r²SCAN shifted to the HSE06 gap gives CsRb2AgF4 [Cmcm] a n_∞ of 1.51, a clamped-ion dielectric permittivity ε(∞) of 2.27, an optical constant n at 589 nm of 1.52, a long-wavelength Δn of 0.011, a Δn at 589 nm of 0.012 and an Abbe coefficient of 63. r²SCAN+rVV10 predicts that HfSbSe4 [C2/m] has a Sb quadrupolar coupling constant C_Q (absolute value) of 58.5 MHz and a frequency of the uppermost Sb NQR line of 17.4 MHz.